Crystal & System & Method & Remark & Mean N-Mo ICOHP (added N bonded to 5 Mo) [eV] & Mean N-Mo bond order ICOBI (added N bonded to 5 Mo) \\
\hline
initially bare Mo(100), after adsorbing 10.1 N per nm² & 0.79 nm² cell & r2SCAN+rVV10 & a rebuilt layer, which a real surface needn't reach; from a provisional projection; r2SCAN+rVV10's magnetism here may be an artefact & -3.31 & 0.50 \\